According to PBE, a Sn_Mn center in MnInO3 (P6_3/mmc, No. 194) (doped with 25% tin) (remark: not the ground state; doubtful) has an electronic DOS in a window of about ±0.4 eV centered on the Fermi energy of 0.167 states/eV per atom and a spin polarization near the Fermi level of 22.40 %.
At the PBE level, a Si_P center in PbTlPS4 (Pnma, No. 62) (substitution level 1/4) shows a theoretical gap between the highest occupied and lowest unoccupied levels of 0.000 eV.
At the LDA level, FeCo(0 0 1) surface (Imma, No. 74) (11.9 Å thick film) shows a vacuum work function of 4.9 eV.
At the PBE level, a Vac_Al^{×} center in ordered InAl0.5Ga0.5O3 (R3, No. 146) (40-atom simulation cell, with respect to the elemental phases) (remark: doubtful: it includes the strain energy of another functional's geometry) shows an E_f of 12.2 eV.
According to PBEsol, a N_O center (site 4 of 4) in ScYSi2O7 (C2, No. 5) (doped with 14.3% nitrogen) has a total spin magnetic moment of the cell of 1 Bohr magnetons.
According to r2SCAN, N substituting for O (site 10 of 10) in Ta3VO10 (Pm) (2.5% N) has a total spin magnetic moment of the cell of 1 Bohr magnetons and a largest local magnetic moment (spin contribution) of 0.612 Bohr magnetons.
At the HSE06@PBE level, a (001) film of LiF (about 10 Å thick) shows a theoretical energy band gap of 8.7 eV.
At the r2SCAN level, VN(10-10) surface (P6_3/mmc, No. 194) (4.8 Å thick film) (remark: doubtful: it includes the strain energy of another functional's geometry) shows a surface energy of 2.3 J/m².